{"formula": "gas-phase ligand exchange Ti(CH3)2Cp2 + AlCl3 → Ti(CH3)2CpCl + AlCpCl2", "xc": "transition-state theory with Eckart tunneling on ωB97M-V//ωB97X-D3(BJ)", "remark": "not checked against measurements; a lower saddle may exist", "log10 of the reaction probability per collision (100 °C, high-pressure limit)": -8.8, "log10 of the reaction probability per collision (200 °C, high-pressure limit)": -8.2, "log10 of the reaction probability per collision (300 °C, high-pressure limit)": -7.7, "log10 of the reaction probability per collision (400 °C, high-pressure limit)": -7.4}
{"formula": "exchange reaction SiH(CH3)2(N(CH3)2) (g) + BH3 (g) → SiH2(CH3)(N(CH3)2) (g) + BH2CH3 (g)", "xc": "transition-state theory with Eckart tunneling on ωB97M-V//ωB97X-D3(BJ)", "remark": "not checked against measurements; the pair may be trapped as a complex", "log10 of the reaction probability per collision (100 °C, high-pressure limit)": -10.4, "log10 of the reaction probability per collision (200 °C, high-pressure limit)": -9.3, "log10 of the reaction probability per collision (300 °C, high-pressure limit)": -8.6, "log10 of the reaction probability per collision (400 °C, high-pressure limit)": -8.1}
{"formula": "gas-phase silylation Rh(acac)(COD) + SiHCl3 → Rh(SiCl3)(COD) + Hacac", "case": "Hacac: acetylacetone (enol), acac: acetylacetonate, cod: 1,5-cyclooctadiene", "xc": "transition-state theory with Eckart tunneling on ωB97M-V//ωB97X-D3(BJ)", "remark": "not checked against measurements", "log10 of the reaction probability per collision (100 °C, high-pressure limit)": -14.5, "log10 of the reaction probability per collision (200 °C, high-pressure limit)": -12.6, "log10 of the reaction probability per collision (300 °C, high-pressure limit)": -11.3, "log10 of the reaction probability per collision (400 °C, high-pressure limit)": -10.4}
{"formula": "the gas-phase protolysis Ru(Me-amd)2(CO)2 + H2O2 → Ru(Me-amd)(OOH)(CO)2 + HMe-amd", "case": "HMe-amd: N,N'-dimethylacetamidine, Me-amd: N,N'-dimethylacetamidinate", "xc": "transition-state theory with Eckart tunneling on ωB97M-V//ωB97X-D3(BJ)", "remark": "this method missed its lab check on rates", "log10 of the reaction probability per collision (100 °C, high-pressure limit)": -9.8, "log10 of the reaction probability per collision (200 °C, high-pressure limit)": -9.0, "log10 of the reaction probability per collision (300 °C, high-pressure limit)": -8.4, "log10 of the reaction probability per collision (400 °C, high-pressure limit)": -7.9}
{"formula": "the gas-phase ligand exchange Ni(acac)2 + SiH2I2 → Ni(acac)I + SiH2IOC(CH3)(CHC(CH3)(O))", "case": "acac: acetylacetonate", "xc": "transition-state theory with Eckart tunneling on ωB97M-V//ωB97X-D3(BJ)", "remark": "not checked against measurements; a ground state's spin is unsure; overstated, as the saddle lies below the reactants", "log10 of the reaction probability per collision (100 °C, high-pressure limit)": -8.2, "log10 of the reaction probability per collision (200 °C, high-pressure limit)": -8.1, "log10 of the reaction probability per collision (300 °C, high-pressure limit)": -8.0, "log10 of the reaction probability per collision (400 °C, high-pressure limit)": -7.9}
{"formula": "the gas-phase abstraction Sc(acac)3 + CH3 → Sc(CH3C(O)CHC(CH2)O)(acac)2 + CH4", "case": "acac: acetylacetonate", "xc": "transition-state theory with Eckart tunneling on ωB97M-V//ωB97X-D3(BJ)", "remark": "not checked against measurements", "log10 of the reaction probability per collision (100 °C, high-pressure limit)": -8.7, "log10 of the reaction probability per collision (200 °C, high-pressure limit)": -7.9, "log10 of the reaction probability per collision (300 °C, high-pressure limit)": -7.3, "log10 of the reaction probability per collision (400 °C, high-pressure limit)": -6.8}
{"formula": "gas-phase abstraction Ru(CH2CHCHCH2)(PhEt) + NH2 → Ru(cyclo[C(CHCH3)CHCHCHCHCH])(CH2CHCHCH2) + NH3", "case": "PhEt: ethylbenzene", "xc": "transition-state theory with Eckart tunneling on ωB97M-V//ωB97X-D3(BJ)", "remark": "not checked against measurements", "log10 of the reaction probability per collision (100 °C, high-pressure limit)": -6.6, "log10 of the reaction probability per collision (200 °C, high-pressure limit)": -6.3, "log10 of the reaction probability per collision (300 °C, high-pressure limit)": -6.0, "log10 of the reaction probability per collision (400 °C, high-pressure limit)": -5.7}
{"formula": "ligand-exchange pathway from GeH3CH3 + Al(CH3)3 to GeH2(CH3)2 + AlH(CH3)2 in the gas phase", "xc": "transition-state theory with Eckart tunneling on ωB97M-V//ωB97X-D3(BJ)", "remark": "not checked against measurements", "log10 of the reaction probability per collision (100 °C, high-pressure limit)": -20.4, "log10 of the reaction probability per collision (200 °C, high-pressure limit)": -17.2, "log10 of the reaction probability per collision (300 °C, high-pressure limit)": -15.1, "log10 of the reaction probability per collision (400 °C, high-pressure limit)": -13.6}
{"formula": "gas-phase silylation Co(acac)2 + Si2H6 → Co(SiH3)(acac) + SiH3OC(CH3)(CHC(CH3)(O))", "case": "acac: acetylacetonate", "xc": "transition-state theory with Eckart tunneling on ωB97M-V//ωB97X-D3(BJ)", "remark": "not checked against measurements", "log10 of the reaction probability per collision (100 °C, high-pressure limit)": -21.1, "log10 of the reaction probability per collision (200 °C, high-pressure limit)": -17.8, "log10 of the reaction probability per collision (300 °C, high-pressure limit)": -15.7, "log10 of the reaction probability per collision (400 °C, high-pressure limit)": -14.1}
{"formula": "gas-phase reaction Ni(CH2CHCH2)Cp + BCl3 → NiCpCl + BCl2CH2CHCH2", "xc": "transition-state theory with Eckart tunneling on ωB97M-V//ωB97X-D3(BJ)", "remark": "not checked against measurements; spin-contaminated; needs a change of spin, so may be far slower", "log10 of the reaction probability per collision (100 °C, singlet path, high-pressure limit)": -10.4, "log10 of the reaction probability per collision (200 °C, singlet path, high-pressure limit)": -9.4, "log10 of the reaction probability per collision (300 °C, singlet path, high-pressure limit)": -8.8, "log10 of the reaction probability per collision (400 °C, singlet path, high-pressure limit)": -8.3}
{"formula": "gas-phase addition Mo((CH3)3CN)2Cl2 + N2H4 → Mo((CH3)3CNH)((CH3)3CN)(NH2NH)Cl2", "xc": "transition-state theory with Eckart tunneling on ωB97M-V//ωB97X-D3(BJ) (ωB97X-V for some structures)", "remark": "not checked against measurements; may be far slower at low pressure", "log10 of the reaction probability per collision (100 °C, high-pressure limit)": -14.0, "log10 of the reaction probability per collision (200 °C, high-pressure limit)": -12.6, "log10 of the reaction probability per collision (300 °C, high-pressure limit)": -11.5, "log10 of the reaction probability per collision (400 °C, high-pressure limit)": -10.7}
{"formula": "the gas-phase reaction MoCp2 + SiH3NHSiH3 → MoH(N(SiH3)2)Cp2", "case": "second reactant: a molecular model of an imide bridge; surface modeled: silicon nitride", "xc": "transition-state theory with Eckart tunneling on ωB97M-V//ωB97X-D3(BJ)", "remark": "not checked against measurements; needs a change of spin, so may be far slower; another path, which needs no crossing of spins, may set the rate", "log10 of the reaction probability per collision (100 °C, singlet path, high-pressure limit)": -14.4, "log10 of the reaction probability per collision (200 °C, singlet path, high-pressure limit)": -12.8, "log10 of the reaction probability per collision (300 °C, singlet path, high-pressure limit)": -11.7, "log10 of the reaction probability per collision (400 °C, singlet path, high-pressure limit)": -10.9}